When SrCaSb4 (space group P-1) ((001) in-plane biaxial strain of +1%, no out-of-plane cell relaxation) is calculated with GGA-PBEsol, the electronic DOS in a window of about ±0.4 eV centered on the Fermi energy is 0.310 states/eV per atom, the energy relative to the unstrained structure is 1.680 meV atom⁻¹ and the ⟨σ∥⟩ (tension positive) is 0.969 GPa.